Simulation summary

1. gaseous Mo(CO)2(PMe3)⁺, cation of: dicarbonyl(trimethylphosphine)molybdenum: ωB97M-V//ωB97X-D3(BJ) spin multiplicity of the lowest electronic state 2
2. layered-hexagonal ZnO with zero layer buckling imposed, in-plane lattice fixed to that of wurtzite (0001) at -3% biaxial strain: r2SCAN meta-GGA (remark: the same calculation in HSE06 missed its lab check) calculated bandgap 1.40 eV
3. hydroxylated monoclinic HfO2(-111), with 2.3 terminal OH and 2.3 bridging OH per nm², C atom (in C7H12HfNO; bonded to H, 2 C and Hf; one of 5 alike) of the adsorbed product of the step O-Hf(C5H5)(NMe2)2* + H2O → O-Hf(C5H5)(NMe2)(OH)* + HNMe2 (earlier: HfCp(NMe2)3 binds at O-H and loses NMe2 as HNMe2), coverage 0.76 per nm²: HSE06 ΔSCF on r2SCAN+rVV10 geometries (remark: not checked against measurements; the product may have lower forms) C 1s core-level shift with respect to C bound to H, 2 C and Hf in gas-phase CpHf(NMe2)3 0.00 eV
4. LiPtIn2 [Fm-3m], r2SCAN structure: PBEsol + Boltzmann transport with a constant mean free path (remark: not checked against measurements) transverse Lorentz-force magnetoresistance Δρ/ρ (mean over three axes, B × MFP = 100 T nm) 1.1 %, transverse Lorentz-force magnetoresistance Δρ/ρ (mean over three axes, B × MFP = 1000 T nm) 28 %, orbital contribution to the longitudinal magnetoresistance at Bλ = 100 T nm, averaged over x, y and z 1.0 %, orbital contribution to the longitudinal magnetoresistance at Bλ = 1000 T nm, averaged over x, y and z 21 %
5. the reaction SiCl2F2* → SiCl2F* + F* on Si-terminated PtSi(011) (axes b < a < c): RPBE//rev-vdW-DF2 (remark: not checked against measurements) ΔE of reaction with adsorbates at infinite separation -1.14 eV
6. Al(CH3)2ClI adspecies on the Al termination of Al3Ti(110): RPBE//rev-vdW-DF2 (remark: the same calculation in rev-vdW-DF2 missed its lab check) formation energy E_f with respect to solid aluminum and gaseous CH4, HCl, HI and H2 -1.37 eV
7. wurtzite gallium mononitride [P63mc], Ga-vacancy-assisted migration of Ga-site La, path: the lowest for long-range travel within one plane, charge -3: DFT (PBEsol) (remark: a rival form or path lies close; not checked against measurements) lowest principal value of the elastic dipole difference, saddle point minus orientation-averaged ground state (positive = expansive) -4.6 eV, second-largest eigenvalue of the migration dipole tensor P_sad − ⟨Pgs⟩, ground state averaged over its orientations, positive sign for dilation 1.0 eV, largest principal value of the saddle-point elastic dipole tensor relative to the orientationally averaged ground-state dipole tensor (positive for lattice expansion) 11.7 eV
8. periodic (001) heterostructure of rutile-structured TiO2 and SnO2, alternating 2 and 2 cation planes, zero stress: DFT-LDA (remark: not checked against measurements) total energy minus that of 0.5 rutile TiO2 and 0.5 rutile SnO2 combined 122.4 meV per formula unit
9. the gas-phase reaction CH3CH(CH3)NCHCHO → CH3CHCH2 + NHCHCHO: r2SCAN+rVV10//PBE0-D3(BJ) (remark: not checked against measurements) molar reaction enthalpy at 298 K 106.1 kJ mol⁻¹
10. freestanding ZrO2 membrane with (001) faces and 6 cation layers, derived from the polar oIII polymorph (Pca2_1), slab at -3% equibiaxial strain, polar axis along [001], coverage of 1 OH⁻ (positive face) and 1 H⁺ (negative face) per 25 Å²: r2SCAN+rVV10 (remark: not checked against measurements) mean Bader charge of the cations in cation layer 1 from the face the polarization points toward 2.63 e, mean Bader charge of the cations in cation layer 2 from the face the polarization points toward 2.67 e, mean Bader charge of the cations in cation layer 3 from the face the polarization points toward 2.68 e, mean Bader charge of the cations in cation layer 4 from the face the polarization points toward 2.67 e, mean Bader charge of the cations in cation layer 5 from the face the polarization points toward 2.67 e, mean Bader charge of the cations in cation layer 6 from the face the polarization points toward 2.63 e
11. N_O in a-HfO2 between platinum electrodes with (111) surfaces, 0.9 angstrom from the electrode's outer atomic plane at interface no. 1, bonding partners 2 Hf and 1 Pt, 9.9×10¹³ per square centimetre: LAK (remark: one site in one model; the defect moves or rebonds away from this site; includes a wider rearrangement of the stack; run without spin; not checked against measurements) formation energy at the Fermi energy of the electrode, using N2 and O2 molecules as chemical potential references 3.31 eV
12. AlN(0001) surface terminated by NH2 on three quarters of the top Al and by NH3 on the remaining quarter, reaction N-H* + Hf(NMe2)4 → N-Hf(NMe2)3* + HNMe2 (Hf(NMe2)4 = tetrakis(dimethylamido)hafnium), A = 1.00 nm² per cell: r2SCAN+rVV10 (remark: not checked against measurements; includes a surface proton's move; the gaseous product is hardly bound there; the polar slab has an unscreened field) energy of the adsorbed products relative to the separated reactants -0.15 eV
13. HfO2 on Al2O3 (both amorphous), Hf atom (bonded to 5 O at 1.95 to 2.26 Å; 2.1 Å from the defect's centre; 0.4 Å into the amorphous HfO2 from the interface) at an O vacancy (charge 0; 0.3 Å into the amorphous Al2O3 from the interface) in a stack: HSE06 ΔSCF (remark: atoms' shifts narrowly missed their lab check; one small model of the interface; the frozen core made Hf's shifts 21% too large in test molecules) ΔEB(Hf 4f) relative to the same atom in the defect-free system -0.63 eV
14. monoclinic (P21/c) Hf0.5Zr0.5O2 with Ca on 6.25% of the cation sites and compensating vacancies on 3.12% of the O sites, clamped to the polar phase's (111) plane at +2% biaxial strain, in its own lowest orientation, one quasi-random Hf15Zr15Ca2O62 cell: DFT (PBEsol) (remark: not checked against measurements) εr^S (static, mean) 20.0, out-of-plane static permittivity at fixed strain, long axis about 55° and twofold axis about 55° from the film normal, with the normal inside the obtuse monoclinic angle 20.8, orientationally averaged ε∞ 5.13, smallest principal value of εr^S (static) 17.0, ε2^S (static, ε1^S ≤ ε2^S ≤ ε3^S, principal values) 21.2, highest principal component of the static clamped-strain permittivity 21.9
15. amorphous In-Zn-O with In:Zn = 1:3, O atom (neighbours Zn at 1.94 Å (which has 4 O), Zn at 2.02 Å (5 O), Zn at 2.03 Å (4 O), Zn at 2.07 Å (4 O)), quenched, defect-free, sample ID 2: r2SCAN ΔSCF (remark: not checked against measurements; a learned potential made the glass) ΔEB(O 1s) with respect to the pristine-film O average 0.38 eV
16. aqueous oxidation of the Si-Si bond of SiF-Si across the dimer of a nine-atom cage cut from Si(100) and capped with H (a cluster model of silicon) by H2O2, reactants plus 3 explicit H2O, etchant conc. 1 M, multistep oxidative route: ωB97M-V/SMD//B3LYP-D4 (remark: this method missed its lab check) Gibbs free energy barrier at 25 °C (largest rise from the reactants or any preceding minimum) 85.9 kJ mol⁻¹, log10 of the pseudo-first-order Eyring rate constant per bond in s⁻¹ at 25 °C and 1 mol/L etchant -2.3, log_10 of the second-order transition-state theory rate constant per bond in M⁻¹ s⁻¹ (25 °C, dilute limit) -2.3